DFT results

wurtzite Ga0.75Sc0.25N with Y on 2.08% of the cation sites, stress-free, one quasi-random Ga35Sc12YN48 cell / r2SCAN (remark: the same calculation in r2SCAN+rVV10 missed its lab check) / ion-clamped dielectric constant perpendicular to c: 5.71 / ε∞ parallel to c: 5.84
wz-AlN:Y (16.7 at.% of cations) with Y in unbroken [0001] columns, fully relaxed Al40Y8N48 supercell / r2SCAN (remark: the same calculation in r2SCAN+rVV10 missed its lab check) / ion-clamped dielectric constant perpendicular to c: 4.71 / ε∞ parallel to c: 4.74
wurtzite GaN with Li on 8.33% of the cation sites and Hf on 16.7% of the cation sites, stress-free, one quasi-random Ga36Hf8Li4N48 cell / LDA (remark: the same calculation in r2SCAN+rVV10 missed its lab check) / ion-clamped dielectric constant perpendicular to c: 6.06 / ε∞ parallel to c: 6.27
wz-AlN, (0001) film, biaxial in-plane strain of -3% / PBEsol (remark: the same calculation in r2SCAN+rVV10 missed its lab check) / ion-clamped dielectric constant perpendicular to c: 4.47 / ε∞ parallel to c: 4.77
wurtzite Al0.67Sc0.33N with La on 8.33% of the cation sites, (0001) film at 0% biaxial strain, one quasi-random Al28Sc16La4N48 cell / r2SCAN+rVV10 (remark: this method missed its lab check) / ion-clamped dielectric constant perpendicular to c: 5.46 / ε∞ parallel to c: 5.58
wurtzite GaN co-doped with Ca (33.3% of cation sites) and Ta (16.7% of cation sites), cell and ions relaxed to zero stress, single Ga24Ca16Ta8N48 SQS cell / LDA (remark: the same calculation in r2SCAN+rVV10 missed its lab check) / ion-clamped dielectric constant perpendicular to c: 6.45 / ε∞ parallel to c: 6.64
wurtzite Al0.75Sc0.25N with Hf on 6.25% of the cation sites and compensating vacancies on 2.08% of the cation sites, (0001) film at +2% biaxial strain, one quasi-random Al32Sc12Hf3N48 cell / PBEsol (remark: the same calculation in r2SCAN+rVV10 missed its lab check) / ion-clamped dielectric constant perpendicular to c: 5.47 / ε∞ parallel to c: 5.94
wurtzite AlN with 33.3% Lu on the cation sublattice, (0001) epitaxial film, 0% biaxial strain, alloy modeled by one Al32Lu16N48 SQS / PBEsol (remark: the same calculation in r2SCAN+rVV10 missed its lab check) / ion-clamped dielectric constant perpendicular to c: 5.48 / ε∞ parallel to c: 5.70
wurtzite Al0.75Sc0.25N with Zn on 12.5% of the cation sites and compensating vacancies on 4.17% of the N sites, cell and ions relaxed to zero stress, single Al30Sc12Zn6N46 SQS cell / PBEsol (remark: the same calculation in r2SCAN+rVV10 missed its lab check) / ion-clamped dielectric constant perpendicular to c: 5.60 / ε∞ parallel to c: 5.98
wurtzite AlN co-doped with Ga (8.33% of cation sites) and Lu (8.33% of cation sites), cell and ions relaxed to zero stress, single Al40Ga4Lu4N48 SQS cell / PBEsol (remark: the same calculation in r2SCAN+rVV10 missed its lab check) / ion-clamped dielectric constant perpendicular to c: 4.92 / ε∞ parallel to c: 5.11
wurtzite GaN co-doped with Zn (16.7% of cation sites) and Zr (16.7% of cation sites), (0001) epitaxial film, 0% biaxial strain, alloy modeled by one Ga32Zn8Zr8N48 SQS / LDA (remark: the same calculation in r2SCAN+rVV10 missed its lab check) / ion-clamped dielectric constant perpendicular to c: 6.58 / ε∞ parallel to c: 6.76
wz-AlN containing Mg and Hf at overall cation-site fractions of 12.5% and 12.5%, with the dopants arranged in unbroken columns along [0001], fully relaxed Al36Mg6Hf6N48 supercell / r2SCAN+rVV10 (remark: this method missed its lab check) / ion-clamped dielectric constant perpendicular to c: 4.58 / ε∞ parallel to c: 4.80